First-principles data

Task: estimate the HSE06 on r²SCAN geometries result for the S recoil in MoS$_{2}$ (2H phase, CN = 3 (Mo), 150-atom supercell, T = 0 K, r2SCAN+rVV10 lattice parameters, v₀ ∥ [0.8 -1 0.2 -0.14], 60° from a bond axis, miss distance 1.4 Å to the S atom 2.8 Å ahead, single MD trajectory, 13.1 eV PKA) (remark: not checked against measurements).
Answer: stored energy E$_{stored}$ of the displacement damage after structural relaxation 6.06 eV